Ba2KPt8 [No. 8], spin-unpolarized; r2SCAN; volumetric mass density: 14.03 g/cm³; cohesive energy per atom: 5.16 eV atom⁻¹; DOS at EF: 0.409 per eV per atom
PdPtTl2 [No. 63]; r2SCAN; formation energy per atom: -0.12 eV atom⁻¹
LiO5SiTa [No. 14]; r2SCAN; formation energy per atom: -2.99 eV atom⁻¹
TaO [Pm-3m]; PBEsol; formation energy per atom: -2.07 eV atom⁻¹
Al2SnSi2O8 [P-3]; r2SCAN; atomic volume: 13.6 Å³ per atom
Pt5SbSi [No. 123]; r2SCAN; shear modulus of elasticity: 26 GPa; Young modulus: 76 GPa
H2TeO4 [P21/c]; HSE06; calculated VBM–CBM gap: 3.96 eV
wurtzite BeTe [No. 186], carriers: holes; a thermal average over PBEsol's bands (fitted to HSE06's, with spin-orbit coupling); hole conductivity effective mass (HSE06 bands): 0.388 m_0
Hf3SeTe [No. 123]; r2SCAN+rVV10; calculated VBM–CBM gap: 0.00 eV
Ga2O4Sr [No. 14]; HSE06; formation energy per atom: -2.33 eV atom⁻¹
O5Pb3Si [No. 4]; r2SCAN; bulk elastic modulus: 34 GPa
La4N39Ti26 [No. 12]; r2SCAN; formation energy per atom: -1.66 eV atom⁻¹
Y2SbO2 [I4/mmm], (102) surface; r2SCAN; surface energy per unit area: 0.85 J/m2
Sr7Pd8AuF48 [P-1]; r2SCAN; atomic volume: 14.8 Å³ per atom
(1 1 2)-oriented Al2GaTi surface [No. 139], slab: large; BEEF-vdW, on RPBE's structures; BEEF-vdW hydrogen adsorption energy E_ads: -0.30 eV; BEEF-vdW nitrogen adsorption energy E_ads: -1.39 eV; E_ads(H) − E_ads(N) (BEEF-vdW): 1.08 eV
AlC2GaTi3 [No. 160]; r2SCAN; formation energy per atom: -0.76 eV atom⁻¹